Task: estimate the GGA-PBEsol result for a neutral missing Sc atom in Sc$_6$Ga$_2$O [Fm$\bar{3}$m] (36-atom cell).
Answer: density of states N(E) averaged over approximately E$_F$ ± 0.4 eV 0.927 states/eV per atom

Q: What does optPBE-vdW give for MnIr$_8$ [I4/mmm]?
A: The density of states N(E) averaged over approximately E$_F$ ± 0.4 eV is 0.888 states/eV per atom, the spin polarization near the Fermi level is 5.94 % and the max. atomic spin moment m$_s$ is 2.036 Bohr magnetons.

Q: What does HSE give for a Si-on-Ga substitution (site 3 of 4) in Ga$_4$AlPSb$_4$ [R3m] (1 in 12)?
A: The density of states N(E) averaged over approximately E$_F$ ± 0.4 eV is 0.165 states/eV per atom.

Task: estimate the GGA-PBEsol result for a neutral missing O atom (site 3 of 4) in La$_3$TiAl$_2$O$_9$ [Cmmm] (30-atom cell).
Answer: density of states N(E) averaged over approximately E$_F$ ± 0.4 eV 0.268 states/eV per atom, spin polarization near the Fermi level 33.41 %, net magnetic moment of the simulation cell (spin only) 1.975 Bohr magnetons and max. atomic spin moment m$_s$ 0.534 Bohr magnetons